Simulation summary

compound; symmetry; case; theory; remark; result
(101)-oriented alpha-cristobalite SiO2 with 4.9 surface NH2 sites per nm²; -; band of the antisymmetric deformation of CH3 bonded to Si (6 modes per cell) at the reacting site after the step N-H* + SiMe3(NMe2) → N-SiMe3* + HNMe2, computational cell 1.6 nm² in area; r2SCAN+rVV10; "not checked against measurements; one of several forms of this termination; the product may have lower forms"; integrated IR absorption intensity per cell, polarised along the surface normal 3.9 km/mol
dissociative ionization of gas-phase MnCl(CO)4 by electron impact to give Mn(CO)4⁺ + Cl + 2e⁻; -; -; B2GP-PLYP-D3(BJ)//ωB97X-D3(BJ); "not checked against measurements; a ground state's spin is unsure"; minimum energy thermochemically required for the reaction at 0 K 11.69 eV
dissociative ionization of gas-phase TaF5(CO) by electron impact to give TaF4(CO)⁺ + F + 2e⁻; -; -; B2GP-PLYP-D3(BJ)//ωB97X-D3(BJ); not checked against measurements; minimum energy thermochemically required for the reaction at 0 K 13.21 eV
In4AsP3; P-43m; interstitial Ru, an ordered alloy; DD-RSH-CAM; "a lower state may be missing; this method missed its lab check on levels"; PL FWHM (300 K, hole capture, initial charge 0) 0.30 eV